{"compound": "unsupported 2-cation-layer HfO2 (001) slab cleaved from the antipolar Pbca phase", "system": "indexed on a 10.0 × 5.2 × 5.0 Å cell, bare", "method": "one-shot HSE06 on r2SCAN+rVV10 orbitals and geometries", "remark": "not checked against measurements; the film left that phase as it relaxed, and what it became depends on the search", "surface excess energy per unit area relative to the parent crystal, averaged over both sides [J/m^2]": 1.111, "energy difference E − Em (m: bulk monoclinic P21/c phase) [meV per cation]": 959.0}